Relaxed structures from a DFT study of Ge on La's site next to Zr on La's site in La2O3 (P-3m1)

They can include metastable forms and reference structures, such as a clean host or a free molecule. Learned potentials proposed many of the starting structures, and made any amorphous part.

A periodic cell (GeLa46O72Zr, charge +2), relaxed in HSE06:
120
Lattice="0 13.5758 0 11.757 -6.7879 0 0 -6.7879 -12.2783" pbc="T T T"
O 0.036 -4.407 -11.469
O 3.883 -4.407 -11.469
O 0.36 2.042 -11.506
O 3.558 2.042 -11.506
O 9.917 -7.92 -11.396
O 5.758 -1.132 -11.396
O 1.959 -0.757 -11.419
O 5.84 -7.927 -11.343
O 7.833 -4.505 -11.328
O 9.835 -1.139 -11.343
O 7.842 2.283 -11.328
O 1.959 5.56 -11.349
La 1.959 -5.696 -10.755
La 5.832 -5.619 -10.764
La 9.844 1.169 -10.764
La -0.001 4.392 -10.798
La 3.919 4.393 -10.798
La 7.892 -8.999 -10.75
La 9.856 -5.631 -10.736
La 7.784 -2.212 -10.75
La 5.819 1.157 -10.736
La 0.049 -2.244 -10.646
La 3.869 -2.244 -10.646
Zr 1.959 1.199 -10.42
O 9.93 -10.104 -9.281
O 7.952 -6.802 -9.254
O 9.989 -3.508 -9.303
O 5.746 -3.316 -9.281
O 1.959 -3.239 -9.293
O 7.724 -0.014 -9.254
O 0.387 0.213 -9.274
O 3.531 0.213 -9.274
O 1.959 2.955 -9.302
O 5.686 3.28 -9.302
O 3.848 -6.675 -9.224
O 0.071 6.901 -9.224
La 9.717 -7.981 -7.68
La 7.912 -4.593 -7.722
La 3.937 -4.5 -7.676
La 5.958 -1.193 -7.68
La 9.856 -1.136 -7.737
La 7.763 2.195 -7.722
La 11.738 2.288 -7.676
La 5.82 5.652 -7.737
La 1.959 5.794 -7.653
La 1.959 -1.078 -7.602
La 0.03 2.26 -7.617
La 3.888 2.26 -7.617
O 9.843 -5.727 -7.059
O 5.916 -5.649 -7.128
O 7.893 -2.318 -7.146
O 5.832 1.061 -7.059
O 9.759 1.14 -7.128
O 7.783 4.47 -7.146
O 0.071 4.56 -7.077
O 3.847 4.56 -7.077
O 11.732 -9.004 -7.047
O 3.944 -2.216 -7.047
O 1.959 7.985 -7
O 1.959 1.139 -6.864
O 9.797 -1.171 -5.368
O 5.878 5.617 -5.368
O 9.728 -7.962 -5.263
O 3.921 -4.512 -5.25
O 7.945 -4.521 -5.286
O 5.947 -1.174 -5.263
O 7.731 2.267 -5.286
O 11.755 2.276 -5.25
O 11.698 -4.489 -5.197
O 1.959 -1.22 -5.155
O 3.978 2.299 -5.197
O 1.959 5.714 -5.17
La 11.712 -9.061 -4.585
La 5.929 -5.668 -4.629
La 9.825 -5.708 -4.586
La 3.964 -2.273 -4.585
La 7.893 -2.288 -4.608
La 5.851 1.079 -4.586
La 9.747 1.121 -4.629
La 7.782 4.5 -4.608
La 11.753 -2.221 -4.541
La 1.959 1.125 -4.521
La 3.922 4.567 -4.541
La 1.959 7.948 -4.521
O 11.285 0.105 -3.173
O 4.39 6.893 -3.173
O 11.704 -6.825 -3.054
O 5.942 -3.416 -3.065
O 3.972 -0.037 -3.054
O 1.959 3.055 -3.113
O 9.733 3.372 -3.065
O 9.901 -3.248 -2.957
O 7.879 -0.013 -3.035
O 5.775 3.54 -2.957
O 7.796 6.775 -3.035
O 1.959 10.055 -2.972
La 9.83 -1.063 -1.592
La 0.075 2.296 -1.593
La 3.844 2.296 -1.593
La 5.845 5.725 -1.591
O 1.959 7.308 -1.641
La 0.013 8.919 -1.631
La 3.906 8.919 -1.631
La 7.842 -4.489 -1.514
La 1.959 -1.227 -1.543
La 5.881 -1.132 -1.536
La 7.833 2.299 -1.514
La 9.795 5.655 -1.536
O 0.462 4.779 -1.001
O 3.456 4.779 -1
O 9.825 -5.634 -0.892
O 3.942 -2.367 -0.892
O 1.959 1.033 -0.877
O 5.85 1.154 -0.891
O 11.734 4.421 -0.892
Ge 1.959 5.725 -0.91
O 7.86 -2.224 -0.846
O 9.792 1.204 -0.797
O 7.816 4.564 -0.846
O 5.884 7.992 -0.797

A periodic cell (GeLa46O72Zr, charge +2), relaxed in DD-r2SCAN (22.5% exact exchange):
120
Lattice="0 13.59 0 11.7693 -6.795 0 0 -6.795 -12.2225" pbc="T T T"
O 0.033 -4.405 -11.401
O 3.89 -4.405 -11.401
O 1.961 -0.753 -11.363
O 0.365 2.041 -11.44
O 3.558 2.041 -11.44
O 5.847 -7.938 -11.281
O 9.929 -7.931 -11.326
O 7.848 -4.515 -11.265
O 5.763 -1.136 -11.326
O 9.845 -1.143 -11.281
O 7.844 2.28 -11.265
O 1.961 5.573 -11.286
La 7.894 -9.016 -10.681
La 1.961 -5.695 -10.692
La 5.844 -5.628 -10.695
La 9.869 -5.639 -10.669
La 7.798 -2.221 -10.681
La 5.823 1.156 -10.669
La 9.848 1.167 -10.695
La 0.002 4.409 -10.728
La 3.921 4.409 -10.728
La 0.051 -2.239 -10.581
La 3.872 -2.239 -10.582
Zr 1.961 1.202 -10.373
O 9.922 -10.125 -9.223
O 7.945 -6.807 -9.207
O 3.86 -6.703 -9.186
O 9.981 -3.499 -9.246
O 1.961 -3.257 -9.235
O 5.771 -3.33 -9.223
O 7.747 -0.012 -9.207
O 0.382 0.206 -9.224
O 3.541 0.206 -9.224
O 1.961 2.962 -9.249
O 5.711 3.296 -9.246
O 0.063 6.887 -9.186
La 7.911 -4.591 -7.688
La 9.864 -1.141 -7.701
La 7.781 2.204 -7.688
La 5.828 5.653 -7.701
La 9.731 -7.984 -7.639
La 3.937 -4.506 -7.636
La 5.961 -1.189 -7.639
La 1.961 -1.079 -7.557
La 0.028 2.261 -7.57
La 3.895 2.261 -7.57
La 11.755 2.289 -7.636
La 1.961 5.787 -7.623
O 5.917 -5.656 -7.092
O 7.894 -2.315 -7.102
O 9.775 1.139 -7.092
O 7.798 4.48 -7.102
O 11.744 -9.016 -7.012
O 9.848 -5.73 -7.023
O 3.948 -2.221 -7.012
O 5.844 1.065 -7.023
O 0.071 4.558 -7.04
O 3.852 4.558 -7.04
O 1.961 7.982 -6.973
O 1.961 1.139 -6.821
O 9.807 -1.175 -5.33
O 5.885 5.62 -5.33
O 9.743 -7.967 -5.22
O 3.919 -4.518 -5.215
O 7.947 -4.523 -5.249
O 11.708 -4.498 -5.154
O 5.949 -1.172 -5.22
O 3.984 2.296 -5.154
O 7.745 2.272 -5.249
O 0.004 9.072 -5.215
O 1.961 -1.22 -5.115
O 1.961 5.716 -5.149
La 5.931 -5.676 -4.601
La 7.903 -2.288 -4.573
La 9.761 1.119 -4.601
La 7.789 4.507 -4.573
La 11.726 -9.075 -4.545
La 9.83 -5.709 -4.546
La 3.966 -2.28 -4.545
La 1.961 1.126 -4.48
La 5.862 1.086 -4.546
La 0.007 4.572 -4.499
La 3.916 4.572 -4.499
La 1.961 7.941 -4.479
O 11.319 0.096 -3.159
O 4.373 6.891 -3.159
O 1.961 3.093 -3.106
O 11.727 -6.829 -3.02
O 5.933 -3.425 -3.036
O 3.965 -0.034 -3.02
O 7.894 -0.009 -3.012
O 9.76 3.369 -3.036
O 7.799 6.786 -3.012
O 1.961 10.075 -2.95
O 9.903 -3.265 -2.931
O 5.789 3.53 -2.931
La 9.844 -1.067 -1.572
La 0.069 2.301 -1.578
La 3.854 2.301 -1.578
La 5.848 5.728 -1.572
O 1.961 7.31 -1.627
La 0.014 8.932 -1.62
La 3.908 8.932 -1.62
La 7.849 -4.498 -1.504
La 1.961 -1.221 -1.535
La 5.886 -1.137 -1.522
La 7.843 2.297 -1.504
La 9.806 5.659 -1.522
O 0.471 4.793 -0.99
O 3.452 4.793 -0.99
O 9.836 -5.641 -0.881
O 3.944 -2.369 -0.878
O 1.961 1.047 -0.869
O 5.856 1.154 -0.881
O 11.748 4.426 -0.878
Ge 1.961 5.734 -0.901
O 7.87 -2.228 -0.837
O 9.808 1.199 -0.786
O 7.822 4.567 -0.837
O 5.884 7.994 -0.786

A periodic cell (GeLa46O72Zr, charge +2), relaxed in r2SCAN:
120
Lattice="0 13.632 0 11.8057 -6.816 0 0 -6.816 -12.2535" pbc="T T T"
O 0.363 2.049 -11.472
O 3.571 2.049 -11.472
O 9.959 -7.955 -11.352
O 0.033 -4.42 -11.43
O 3.902 -4.42 -11.43
O 5.782 -1.139 -11.352
O 1.967 -0.756 -11.392
O 5.865 -7.961 -11.308
O 7.872 -4.528 -11.293
O 9.876 -1.145 -11.308
O 7.868 2.288 -11.293
O 1.967 5.59 -11.317
La 0.002 4.422 -10.753
La 3.933 4.422 -10.753
La 7.918 -9.044 -10.704
La 1.967 -5.713 -10.718
La 9.901 -5.656 -10.694
La 5.862 -5.644 -10.719
La 7.823 -2.227 -10.704
La 5.84 1.16 -10.694
La 9.879 1.172 -10.719
La 0.052 -2.246 -10.608
La 3.883 -2.246 -10.608
Zr 1.967 1.208 -10.398
O 10.016 -3.512 -9.271
O 1.968 -3.265 -9.263
O 1.967 2.977 -9.27
O 5.725 3.305 -9.271
O 9.954 -10.16 -9.247
O 7.969 -6.827 -9.229
O 3.869 -6.723 -9.207
O 5.787 -3.344 -9.247
O 7.772 -0.011 -9.229
O 0.381 0.207 -9.243
O 3.554 0.207 -9.243
O 0.066 6.909 -9.207
La 9.763 -8.008 -7.662
La 7.935 -4.606 -7.71
La 3.949 -4.521 -7.657
La 5.978 -1.192 -7.662
La 9.895 -1.145 -7.722
La 7.805 2.21 -7.71
La 11.791 2.295 -7.657
La 5.846 5.671 -7.722
La 1.967 -1.081 -7.578
La 0.028 2.269 -7.59
La 3.907 2.269 -7.59
La 1.967 5.804 -7.644
O 5.935 -5.675 -7.109
O 7.919 -2.323 -7.123
O 9.806 1.141 -7.109
O 7.822 4.493 -7.123
O 0.071 4.573 -7.054
O 3.864 4.573 -7.054
O 11.781 -9.044 -7.029
O 9.879 -5.747 -7.04
O 3.959 -2.228 -7.029
O 5.862 1.069 -7.04
O 1.967 8.008 -6.99
O 1.968 1.144 -6.837
O 7.971 -4.538 -5.264
O 9.837 -1.18 -5.344
O 7.769 2.278 -5.264
O 5.904 5.636 -5.344
O 9.773 -7.992 -5.234
O 3.931 -4.532 -5.226
O 11.744 -4.511 -5.165
O 5.968 -1.176 -5.234
O 3.997 2.305 -5.165
O 1.967 5.735 -5.158
O 0.004 9.1 -5.226
O 1.967 -1.223 -5.128
La 11.762 -9.102 -4.555
La 5.951 -5.694 -4.611
La 9.86 -5.727 -4.556
La 3.978 -2.286 -4.555
La 7.927 -2.296 -4.584
La 5.881 1.089 -4.556
La 9.79 1.122 -4.611
La 7.814 4.52 -4.584
La 1.967 1.13 -4.488
La 0.006 4.587 -4.506
La 3.929 4.587 -4.506
La 1.967 7.967 -4.49
O 11.349 0.093 -3.167
O 4.392 6.909 -3.167
O 1.967 3.102 -3.115
O 11.761 -6.851 -3.029
O 5.953 -3.436 -3.042
O 3.98 -0.035 -3.029
O 7.918 -0.01 -3.019
O 9.787 3.38 -3.042
O 7.823 6.806 -3.019
O 1.967 10.109 -2.956
O 9.928 -3.275 -2.939
O 5.812 3.541 -2.939
La 9.872 -1.072 -1.577
La 0.067 2.307 -1.584
La 3.868 2.307 -1.584
La 5.868 5.744 -1.577
O 1.967 7.339 -1.644
La 0.012 8.962 -1.625
La 3.923 8.962 -1.625
La 7.873 -4.511 -1.509
La 1.967 -1.225 -1.54
La 5.904 -1.139 -1.527
La 7.867 2.305 -1.509
La 9.836 5.677 -1.527
O 0.464 4.802 -0.999
O 3.471 4.802 -0.999
O 9.866 -5.658 -0.883
O 3.957 -2.375 -0.881
O 1.967 1.051 -0.874
O 5.875 1.158 -0.883
O 11.783 4.441 -0.881
Ge 1.967 5.749 -0.913
O 7.893 -2.234 -0.836
O 9.838 1.203 -0.788
O 7.847 4.582 -0.836
O 5.902 8.019 -0.788
